Calculated properties

rock-salt MgO with 6 Be for Mg in 16 formula units, lowest arrangement found, stress-free by HSE06 on r²SCAN+rVV10 geometries (remark: not checked against measurements; the rock-salt cell is probably only metastable; the rock-salt cell is far from its ideal form) -> total energy referenced to 0.625 NaCl-type MgO plus 0.375 wurtzite-type BeO 303.8 meV per formula unit